Calculated properties

formula & case & functional & remark & surface energy γ (mean of both faces, relative to the crystal and free H2O at 0 K) [J/m^2] & binding energy per adsorbed H2O relative to the pristine film (negative for favorable binding) [eV] \\
\hline
a free-standing (010) film of 2 cation layers cut from polar orthorhombic (Pca21) HfO2 & polar axis c, with 2 H2O taken up on each face per 26 Å² cell & r2SCAN on r2SCAN+rVV10 geometries & the same calculation in r2SCAN+rVV10 missed its lab check & -0.13 & -1.715 \\